Computed values

Crystal, Space group, System, Method, Remark, Result
Bi2Ga6Rh4Ru4K, No. 123, -, r2SCAN, -, magnetic moment 0.0 Bohr magnetons per atom
CrMgN2, No. 194, -, r2SCAN, -, density 5.00 g/cc; formation energy with respect to competing phases 54 meV/atom; energy of cohesion 4.51 eV per atom
CsSc6Te8, Pmma, -, r2SCAN, -, calculated Eg 0.0 eV
SnAu6Pd3, No. 65, -, r²SCAN+rVV10, -, magnetic moment 0.0 Bohr magnetons per atom
V17ZrB36, No. 191, -, PBEsol, -, density 5.30 g/cc; formation energy with respect to competing phases 19 meV/atom; electronic density of states at the Fermi level N(EF) 0.40 per eV per atom
AlCoFeGe, No. 216, -, r2SCAN, -, maximum local moment m_max 1.24 μ_B; saturation magnetization 0.00 T; absolute DOS spin polarization at EF 0.00 %; energy by which FM order is favored over the best competing order -87 meV per magnetic atom
Sc2Mg3N4, No. 164, -, r2SCAN, -, formation energy per atom -1.2 eV per atom
MoZr2Si4As2, No. 139, -, r2SCAN, -, calculated Eg 0.0 eV
Ti4PdTe8, No. 164, -, r2SCAN, -, formation energy per atom -0.8 eV per atom
TaTi5AlMnO16, No. 3, -, r²SCAN+U, -, calculated Eg 2.0 eV
TaTh2BiO8, No. 121, -, r2SCAN, -, density 9.50 g/cc; formation energy with respect to competing phases 93 meV/atom; energy of cohesion 6.95 eV per atom
Mg4W3TeO16, P2, "neutral O vacancy, O-rich", HSE06, -, formation energy 2.3 eV
NbCsTeO6, No. 91, -, r2SCAN, -, bulk modulus B0 127 GPa
Al2GaScCa4O10(114) slab, No. 14, -, r2SCAN, -, surface energy σ 1.4 J/m^2
NbGaSi22O48, No. 5, -, r²SCAN+rVV10, -, formation energy per atom -3.0 eV per atom
TmV17B36, Cmmm, -, r2SCAN, 4f moments left out, magnetic moment 0.0 Bohr magnetons per atom
Y2Ge3Te6, No. 12, -, r²SCAN+rVV10, -, atomic volume 31 Å³/atom
neodymium iridate, No. 227, -, r2SCAN, -, rigidity modulus 78 GPa; modulus of elasticity in tension 207 GPa
trizinc divanadate, No. 14, -, r²SCAN+U, -, formation energy per atom -2.1 eV per atom
Al4ScRbCTeSe5, No. 8, -, r2SCAN, -, atomic volume 24 Å³/atom
AlScSe3(20-1) slab, No. 12, -, r2SCAN, -, surface energy σ 0.1 J/m^2
Bi2Ca6S9, No. 15, -, r²SCAN+rVV10, -, formation energy per atom -1.8 eV per atom
SnHf10O21, No. 2, -, r2SCAN, -, atomic volume 12 Å³/atom
VTi8B18, No. 191, -, r2SCAN, -, formation energy with respect to competing phases 2 meV/atom; electronic density of states at the Fermi level N(EF) 0.21 per eV per atom